Computed values

The Mg–Mg complex (Mg_Hf–Mg_Hf) in baddeleyite-type HfO2 (charge -2, atom: O with 1 O at 1.49 Å, 1 Mg at 2.04 Å and 1 Hf at 2.20 Å, 2.0 Å from the defect) was studied in PBEsol ΔSCF on r2SCAN geometries (remark: such values missed their lab check; less sure, as charge may have moved towards the hole), where its core-level O 1s binding-energy shift (relative to the same site in the perfect crystal) equals 1.61 eV and its core-level O 1s binding-energy shift (relative to the mean over O's sites in the perfect crystal) equals 1.37 eV.
Within r2SCAN+rVV10, a neutral N atom on Si's site in bare Si(001)-2×1 in a supercell containing four dimers (surface supercell of 1.18 nm²) (remark: this method missed its lab check; includes a rearrangement of the surface) is found to have a segregation energy from the ninth atomic layer to the top atomic layer (negative if favourable) of -2.38 eV, a segregation energy from the ninth atomic layer to the third atomic layer (between the dimer rows) (negative if favourable) of 0.16 eV, a segregation energy from the ninth atomic layer to the third atomic layer (under a dimer row) (negative if favourable) of -1.46 eV, a segregation energy from the ninth atomic layer to the fourth atomic layer (between the dimer rows) (negative if favourable) of -0.03 eV, a segregation energy from the ninth atomic layer to the fourth atomic layer (under a dimer row) (negative if favourable) of -1.62 eV and a segregation energy from the ninth atomic layer to the sixth atomic layer (negative if favourable) of 0.00 eV.